First-principles data

With HISS, we obtain for titanium at an interstitial site in beta-Si3N4 (total magnetic moment 3 μB for q = +1 and 2 μB for q = 0) (remark: one charge is never the lowest (negative U)) a ΔQ (+1/0) of 1.34 amu^½ Å and a largest atomic displacement between the +1 and 0 charge states of 0.15 Å.

Calculations on the vacancy-arsenic pair (V_{C}–As_{Si}) in 4H-SiC in P63mc (hexagonal-site C plus hexagonal-site Si, spin moment 1 μB at q = +2, 0 μB at q = +1) with HISS yield a ΔQ (+2/+1) of 1.50 amu^½ Å and a largest atomic displacement between the +2 and +1 charge states of 0.14 Å.